AgCd2AlSe4 in I-42m
functional: MS2
remark: doubtful
hole mass (harmonic mean over directions): 0.452 m_e

In3Al3P4As2 in P3m1
functional: HSE06
mean electron effective mass: 0.34 m_e

Sr3PbCu2O6 in P-1, P-1 configuration, 39% heteroatomic pairs
functional: HSE06
remark: doubtful: this method may have relaxed the cell to another structure than the given one
volume: 14.8 Å³/atom

Pb2CGe in R3m, +0.75% uniaxial strain along [0001]
functional: r2SCAN
volume: 25.3 Å³/atom

Na2ScSbTe4 in P2/m
functional: HSE06
calculated band gap: 1.44 eV

Nb2Co3Al in P4/mmm
functional: PBEsol
volume: 12.8 Å³/atom

MgCdHg2S4 in P4mm
functional: PBEsol+D3(BJ)
density of states within about 0.2 eV of the Fermi level: 0.248 states/eV per atom

Na9PTe3 in Pm-3m
functional: HSE06
remark: doubtful
hole mass (harmonic mean over directions): 1.081 m_e

Ca2Ir2Al7Cd in P2/m, on the lattice of Ba2Ir2Al7Cd
functional: HSE06
density of states within about 0.4 eV of the Fermi level: 0.309 states/eV per atom

FeZn7 in Fm-3m
functional: WC
density of states within about 0.2 eV of the Fermi level: 0.338 states/eV per atom
spin polarisation near the Fermi level: -25.39 %
largest spin moment on one atom: 1.900 μB

Mg4Pd3Cu in Cmmm
functional: HSE06
remark: doubtful: it includes the strain energy of another functional's geometry
formation energy: -0.67 eV/atom

In2Ga3Al3As8 in P3m1, P3m1 configuration, 30% heteroatomic pairs
functional: PET-MAD-S 1.6+D3(BJ) (machine-learned potential)
volume: 23.9 Å³/atom

Sn2BiNbO6 in R3
functional: LDA
remark: doubtful: it includes the strain energy of another functional's geometry
formation energy: -1.94 eV/atom

Ti3Si3CN5 in P3m1
functional: HSE06
calculated band gap: 0.00 eV

ThCr2Si2-type BaPd2As2 in I4/mmm
functional: OFR2
density of states within about 0.2 eV of the Fermi level: 0.451 states/eV per atom

HgZn4S2Te3 in Cm, -1.5% biaxial strain in the (001) plane
functional: HSE06
calculated band gap: 1.48 eV